Calculated properties

DFT-PBE predicts that beryllium fluoride (Fm-3m) (remark: doubtful: it includes the strain energy of another functional's geometry) has an energy relative to the P3121 structure of 924.4 meV/atom.